Simulation summary

r2SCAN meta-GGA gives CaMgTl2 in Fm-3m a total DOS at the Fermi energy calculated with SOC of 0.22 per eV per atom.
r2SCAN meta-GGA predicts that TiCr in P63/mmc has a reflectance at a wavelength of 450 nm of 54 %, a reflectance at a wavelength of 550 nm of 57 %, a reflectance at a wavelength of 633 nm of 56 % and a reflectance at a wavelength of 650 nm of 57 %.
r2SCAN meta-GGA gives gold arsenide (AuAs3) in Pmm2 an interband contribution to ε2 at 3 eV of 17 and an interband contribution to ε2 at 5 eV of 5.4.
r2SCAN meta-GGA predicts that Sc4IrAu2Zn in R-3m has a stiffness matrix element C11 of 181 GPa, a stiffness matrix element C12 of 93.2 GPa, a stiffness matrix element C13 of 71.3 GPa, a stiffness matrix element C33 of 203 GPa, a stiffness matrix element C44 of 33.5 GPa and a stiffness matrix element C14 of -8.3 GPa.
r2SCAN+rVV10 gives Ba4PdP2 in I-42d an electron density-of-states effective mass of 1.1 m₀, an effective density of states in the conduction band at 300 K of 2.8e+19 per cm³, a ΔE to next CB of 0.68 eV, a hole mass of 0.34 m₀, a mh* (DOS) of 0.65 m₀ and an effective density of states in the valence band at 300 K of 1.3e+19 per cm³.
r2SCAN meta-GGA predicts that MnPt2Zn8 intermetallic in Immm has a K0 of 118 GPa.
r2SCAN meta-GGA predicts that manganese rhodium silicide (Mn2Rh3Si) in Cmmm has a K0 of 199 GPa.
r2SCAN meta-GGA gives BaPdAsO6 in P312 a principal component of the electric field gradient at the barium site of -18.5 ×10²¹ V/m², a quadrupole asymmetry parameter for barium of 0.00, a magnitude of CQ(Ba) of 106 MHz, a highest-frequency Ba NQR line of 52.9 MHz, a principal component of the electric field gradient at the arsenic site of 1.67 ×10²¹ V/m² and a quadrupole asymmetry parameter for arsenic of 0.00.
r2SCAN+rVV10 gives cesium silver tin telluride (Cs2Ag2SnTe4) in Fmm2 a formation energy of -0.6 eV/atom.
r2SCAN+U predicts that strontium manganese fluoride (SrMnF6) in R-3m has a mh* (ab plane) of 3.3 m₀ and a hole effective mass along the c axis of 12 m₀.
r2SCAN+rVV10 gives InSb3S6 in Cmc2_1 a mass per unit volume of 4.28 g/cm^3.
r2SCAN meta-GGA predicts that CrRhAl5 intermetallic in P4/mmm has a shear modulus μ of 59.6 GPa, a Young modulus of 152 GPa, a Poisson's ratio σ of 0.27, a mass per unit volume of 4.38 g/cm^3, a bulk modulus (K) of 110 GPa and a universal anisotropy index A^U of 0.91.